Simulation summary

PBEsol, harmonic run on BaCu2O2 in I4_1/amd, #141 finished: maximum phonon frequency (PBEsol) = 633 cm-1, PBEsol frequency of the most unstable phonon mode (negative, or 0 if no mode is unstable) = 0 cm-1, lowest ω_opt(Γ) (PBEsol, negative if imaginary) = 46 cm-1, mean vibration frequency ⟨ω⟩ of barium atoms with the PBEsol functional = 92 cm-1, 1D u_rms (Ba, 298 K, PBEsol) = 0.108 angstrom
PBEsol, harmonic run on Ni2InSbO6 in R3 finished: maximum phonon frequency (PBEsol) = 628 cm-1, PBEsol frequency of the most unstable phonon mode (negative, or 0 if no mode is unstable) = 0 cm-1, PBEsol frequency of the lowest zone-center optical mode (imaginary given as negative) = 147 cm-1
PBEsol, harmonic run on Pm2AuZn in P4/mmm finished: maximum phonon frequency (PBEsol) = 150 cm-1, PBEsol frequency of the most unstable phonon mode (negative, or 0 if no mode is unstable) = 0 cm-1, PBEsol frequency of the lowest zone-center optical mode (imaginary given as negative) = 70 cm-1, mean vibration frequency ⟨ω⟩ of zinc atoms with the PBEsol functional = 106 cm-1, 1D u_rms (Zn, 298 K, PBEsol) = 0.128 angstrom, 1D u_rms (Zn, 0 K, PBEsol) = 0.0529 angstrom
PBEsol, harmonic run on CsNdHgSe3 in Cmcm, #63 finished: maximum phonon frequency (PBEsol) = 192 cm-1, PBEsol frequency of the most unstable phonon mode (negative, or 0 if no mode is unstable) = 0 cm-1, PBEsol frequency of the lowest zone-center optical mode (imaginary given as negative) = 28 cm-1, mean vibration frequency ⟨ω⟩ of cesium atoms with the PBEsol functional = 49 cm-1, 1D u_rms (Cs, 298 K, PBEsol) = 0.178 angstrom, 1D u_rms (Cs, 0 K, PBEsol) = 0.0538 angstrom